DFT results

At the r2SCAN-L level, Zr16Zn15Cu [Fm-3m] shows a near-Fermi-level density of states (DOS, window half-width ≈ 0.4 eV) of 0.598 states/eV per atom.

According to hybrid DFT (HSE06), S(i)^{0} in La3CrAlS7 [P6_3] (24-atom supercell) has a net spin magnetization integrated over the cell of 8 μB and a largest on-site spin moment of 3.605 μB.

According to DFT-PBEsol, Mg6IrZn [I4/mmm] has a bulk modulus B of 57 GPa.

At the DFT-PBEsol level, the (110) surface of PtAg5 [P4/mmm] (6.0 Å thick film) (remark: doubtful) shows a near-Fermi-level density of states (DOS, window half-width ≈ 0.2 eV) of 0.415 states/eV per atom.

According to DFT (r2SCAN), the (100) surface of ZrGa2Al [I-4m2] (5.8 Å film) (remark: doubtful: the cell may not be fully relaxed) has a work function Φ of 4.10 eV.

According to r2SCAN+D3(BJ)-ATM+SOC, Ta(Hf) in Hf4SiP [P4/mcc] (on 1 of 16 sublattice sites) (remark: doubtful: it includes the strain energy of another functional's geometry) has an energy of substitution of 0.54 eV.

At the TASK level, the (100) surface of SrPd2InSn [P4/nmm] (4.7 Å thick film) shows a calculated electronic band gap of 0.00 eV.

According to DFT-PBEsol, the (100) surface of Au2Ag2SnBi [I4mm] (4.1 Å thick film) has a work function Φ of 3.84 eV.

At the MACE-MPA-0 (machine-learned potential) level, the (311) surface of L12 VCo3 (5.2 Å thick film) shows a γ_surf of 2.92 J m-2.

At the DFT-PBEsol level, the (110) surface of Fe3CoPtNi [P4mm] (3.7 Å thick film) shows a work function Φ of 4.92 eV.

According to DFT (r2SCAN), C(i)^{0} in RhPdIn2 [P4/mmm] (relative to the pure elements, supercell of 32 atoms) has a defect formation enthalpy ΔHf of 3.39 eV.

According to PET-OMat-S+D3(BJ) (machine-learned potential), Zn substituting for Cd (site 3 of 3) in Cd3AsI3 [Pm] (1 in 12) has an energy of substitution of -0.14 eV.